At the r2SCAN level, Pt2BaGeSi (P4/nmm, No. 129) shows a magnitude of C_Q(Ge) of 41.6 MHz, a maximum germanium nuclear quadrupole resonance (NQR) frequency of 6.93 MHz, a main component V_zz of the EFG tensor at Si of -1.25 ×10²¹ V/m² and an asymmetry parameter of the electric field gradient at Si of 0.00.
According to r2SCAN+rVV10, GaAg2BaTe4 (I-42m, No. 121) has a reflectance (λ = 450 nm) of 34 %, a reflectance (λ = 550 nm) of 28 %, a reflectance (λ = 633 nm) of 26 % and a reflectance (λ = 650 nm) of 25 %.